First-principles data

Crystal	Symmetry	Case	Functional	Remark	Result
clean Ge(100)-p(2×2) surface with asymmetric dimers	-	C atom (bonded to 2 H, O and C) of intact adsorbed EtOH, surface concentration Γ = 0.78 nm⁻²	HSE06 ΔSCF on r2SCAN+rVV10 geometries	not checked against measurements; less sure, as electrons probably drifted into a level that the hole pulls down	core-level C 1s binding-energy shift (relative to C bonded to 2 H, O and C in gaseous EtOH) -0.56 eV
low-density a-InGaZnO4 model with ρ = 5.24 g·cm⁻³	-	In atom (neighbours O at 2.05, 2.07, 2.17, 2.19, 2.34 and 2.42 Å; nearest metal Zn at 3.02 Å), defect-free, melt-quenched sample 5	r2SCAN ΔSCF	not checked against measurements; a learned potential made the glass	ΔBE(In 3d) relative to the In mean in the defect-free film 0.19 eV
gas-phase reaction Si(OiPr)4 + HF → SiF(OiPr)3 + iPrOH	-	-	PBE0-D3(BJ)	not checked against measurements; the barrier from the reactants' complex may be much higher	one-step barrier height in enthalpy at 298 K with respect to the free reactants 50.0 kJ/mol; ΔS‡ (298 K, 1 bar), one step, relative to separated reactants -149 J/(mol K)
Al-decorated bcc Mo Σ11(332)[1-10] symmetric tilt GB	-	with 1.07 solute atoms per square nanometre	r²SCAN	this method missed its lab check	lowest segregation energy E_seg,min with respect to the most stable solute site in bulk Mo (negative if bound) -0.19 eV
rhodium	Fm-3m, No. 225	(111)[11-2] shear test under a steady hydrostatic tensile preload of 2 GPa, otherwise free to deform, stress and strain zeroed after preloading	r²SCAN	not checked against measurements	theoretical strength in shear τth (first local maximum of the Cauchy stress) 12.1 GPa; shear strain (engineering) at peak stress 14 %
gaseous Si(OEt)2	-	name: diethoxosilicon	PBE0-D3(BJ)//ωB97X-D3(BJ)	not checked against measurements	vertical IP 8.86 eV; AIE 8.15 eV
Ta2N	P-3m1	r2SCAN structure	r²SCAN	-	average Fermi velocity 7.93 ×10⁵ m/s
gaseous NiF(dmap)	-	name: (1-dimethylamino-2-propoxo)fluoronickel	r2SCAN-D4//ωB97X-D3(BJ)	not checked against measurements	vertical IP 8.09 eV; AIE 7.70 eV; adiabatic electron affinity EA_ad 0.67 eV; vertical electron detachment energy of the anion 1.03 eV
α-quartz silica	P3_221, No. 154	defect pair of an oxygen self-interstitial and an oxygen self-interstitial, charge-state-specific ground-state geometry	HSE06	the supercell may bias an open shell's anisotropy; depends on the cell's size; it may have changed its form; not checked against measurements	formation energy at +2% (001) biaxial strain relative to the unstrained crystal, q = 0 -290 meV
reaction RuCp2* + H* → Ru(Cp)* + CpH* on Al-terminated RuAl(100)	-	-	RPBE//rev-vdW-DF2	this method puts whole depositions too far uphill	ΔE_rxn (species adsorbed separately) -1.42 eV
amorphous oxide of In and Ga in the atomic ratio 1:5	-	Ga atom (neighbours O at 1.84, 1.88, 1.99, 1.99 and 2.05 Å; nearest metal Ga at 2.78 Å; 4.8 Å from the defect) at an O vacancy (charge +1; the missing O was bonded to 3 Ga; nearest metals Ga at 1.8 Å, Ga at 1.8 Å, Ga at 2.0 Å, Ga at 3.3 Å and Ga at 3.5 Å)	LAK on r2SCAN geometries	a learned potential made the glass; this form is never the stable one in HSE06	local s spin magnetization inside the PAW sphere 0.002 electrons; p component of the local spin magnetization in the PAW sphere 0.003 electrons; d-orbital spin population in the atom's PAW sphere 0.002 electrons
ordered Hf0.5Zr0.5O2	P-1, No. 2	phosphorus at the oxygen position, at the 2i position of the ordered alloy, a site surrounded by 1 Hf, 2 Zr and 1 O atoms at 2.20 Å on average	HSE06	-	nearest-neighbour distance dNN of P (neighbour: Zr), charge -1 2.41 angstrom; P off-site displacement, q = -1 0.91 angstrom
clean C54-TiSi2(001) surface	-	reaction Hf(NMe2)4 → C8H23HfN4* + H* (by C-H scission; Hf(NMe2)4 = tetrakis(dimethylamido)hafnium) at a full inhibitor layer of butylphosphonic acid (bound by BuPO3H2 → PC4H10O3* + H*; 3.8 per nm²), 1.57 nm² slab cell, gas phase at 10 Pa	transition-state theory on rev-vdW-DF2//r2SCAN+rVV10	not checked against measurements; an unconfirmed saddle; the slab has a lower form; with estimated vibrations	common logarithm of the forward reaction rate coefficient (per second, from the adsorbed state) at 250 °C -8.5
(2×1) Si(100) with one fluorine atom chemisorbed on each atom of the surface dimers	-	etch step (*Si)2(*SiF)Si• + HCl(g) → (*Si)2(*SiF)SiCl + H(g) (the dangling bond taking Cl from HCl), 1.18 nm² slab model	RPBE//r2SCAN+rVV10	r2SCAN+rVV10 missed its lab check on barriers; semilocal DFT tends to lower or remove radicals' barriers	ΔE‡ relative to the adsorbed reactants 0.78 eV; saddle-point energy relative to the separated-reactant asymptote 0.92 eV; activation energy of the reverse reaction starting from the adsorbed products 0.22 eV; effective barrier (largest energy rise from an earlier to a later state along the pathway, including desorption) 0.92 eV
Al3Cu2	P-3m1, No. 164	0.2 atomic percent excess aluminum	PBEsol + dilute-defect thermodynamics	the same calculation in r2SCAN missed its lab check on diffusion in compounds	Q_eff for basal-plane diffusion via Al vacancies at 300 °C, E_f + Em 1.18 eV; effective activation energy for Al interstitial-mediated diffusion in the basal plane at 300 °C (formation + migration) 1.84 eV; effective activation energy for Cu interstitial-mediated diffusion in the basal plane at 300 °C (formation + migration) 1.54 eV
β-silicon nitride	P6_3/m, No. 176	hydrogen in an interstitial position, net spin moment: 1 μB for charge 0, 0 μB for charge -1, metastable defect configuration for charge 0	HISS	one charge is never the lowest (negative U); this method missed its lab check	(−/0) defect level above the top of the valence band 2.39 eV; (−/0) defect level below the bottom of the conduction band 4.23 eV
the reaction Ru(acac)2(CO)* → Ru(acac)(CO)* + acac* on Ru(10-15)	-	acac: acetylacetonate	r2SCAN+rVV10//rev-vdW-DF2	this method puts whole depositions too far uphill	ΔE_rxn (species adsorbed separately) -0.96 eV
clean, distorted cubic TaN(100) surface	-	N atom (bonded to 2 H and C) of intact adsorbed aniline, surface concentration Γ = 0.65 nm⁻²	PBEsol ΔSCF on r2SCAN+rVV10 geometries	not checked against measurements; the thin slab distorts; the surface is metastable, as it has a lower form; the slab is probably too thin, so it may be 0.4 eV off	core-level N 1s binding-energy shift (relative to N bonded to 2 H and C in gaseous aniline, after adding the adsorbate-free surface's work function) -1.67 eV
zinc-blende SiGe	F-43m	P on Si's site, an ordered alloy, in its lowest form at each charge	r²SCAN	the same atoms are lower as another defect; not checked against measurements	relaxation volume in charge state +1 with the Fermi level at the valence band maximum -0.6 Å³; relaxation volume ΔV_rel of the +1 charge state, Fermi energy at the conduction band edge -3.4 Å³; ∂E^f/∂ε_biax, (001) plane, tensile ε > 0, q = +1, EF = VBM 4 meV/%; dE^f/dε under [110] uniaxial tension, charge state +1, EF = EV 2 meV/%
layered-hexagonal GaN with zero layer buckling imposed	-	epitaxial constraint: wurtzite-phase (0001), biaxial strain +3%	r2SCAN+rVV10	-	effective coordination number of gallium 3.3; d_mean(Ga), bond length 1.907 angstrom; effective coordination number of nitrogen 3.3; d_mean(N), bond length 1.907 angstrom
amorphous In-Ga-Zn oxide (In:Ga:Zn = 3:1:2)	-	O atom (of a hydroxyl; neighbours Ga at 1.84 Å (which has 4 O), In at 2.21 Å (6 O); H at 0.966 Å; 0.97 Å from the defect) at interstitial H (charge -1; as a hydroxyl; nearest metals Ga at 2.3 Å, In at 2.7 Å, In at 2.7 Å, Zn at 3.1 Å and In at 3.2 Å)	HSE06 on r2SCAN geometries	such values missed their lab check; a learned potential made the glass; metals trap two of the electrons, and in HSE06 such forms are almost never as stable as charge +1; includes a lasting rearrangement of the glass; the sign means little, as η is near 1	NQCC C_Q for ¹⁷O 6.83 MHz; EFG tensor asymmetry 0.81
Mn substituting for Al at the Σ3 (111)[1-10] symmetric tilt grain boundary in CsCl-type NiAl	-	substituting on the most compressed Al site, one solute atom per 0.57 nm²	r²SCAN	not checked against measurements	impurity segregation energy with respect to a substitutional lattice site in bulk NiAl (negative if bound) 0.05 eV
Zn-substituted perovskite SrTiO3 (1 Zn on Sr sites per 4 formula units)	-	stress-free, space group Pm, pseudocubic axes a ≤ b ≤ c	PBEsol	not checked against measurements; the cell is polar, so this may be a frozen ferroelectric's response; omits the quantum motion that keeps real SrTiO3 non-polar; includes local shifts around the defects	P_ionic from formal oxidation states 43.3 μC/cm²
gas-phase dissociative ionization e⁻ + MeOCH2CH2OMe → CH3OCH2CH2⁺ (rearranged) + OCH3 + 2 e⁻	-	parent molecule: 1,2-dimethoxyethane	CCSD(T)//ωB97X-D3(BJ)	-	thermodynamic energy threshold E_thr at 0 K 9.59 eV